Simulation summary

1. Hf2Si2O5N2 glass, reaction Hf-O + NH3 → Hf-NH2 + H-O of one molecule with one Hf-O bond, at one 2.03 Å bond picked as typical, with the attacked Hf bonded to 5 O and 1 N, and the leaving O to 1 Si and 2 Hf at angles of 84° and 131° to the bond: r²SCAN+rVV10 (remark: a learned potential made the glass; other bonds change too) zero-point shift in the energy of the molecular precursor state at the bond (free gas and empty glass as reference) 0.17 eV
2. a-C:H with 36 at.% H (modeled as C96H54), reaction C=C + HBr → C(Br)-CH of one molecule with one C=C bond, at one 1.34 Å bond picked as typical, with the attacked C bonded to 1 H and 2 C, and the double bond's other C to 3 C at angles of 113° and 127° to the bond: r²SCAN+rVV10 (remark: the glass is a bond-switching model) zero-point shift in the energy of the molecular precursor state at the bond (free gas and empty glass as reference) 0.06 eV, ZPE correction to ΔE_rxn (relative to the separated gas molecule and glass) 0.21 eV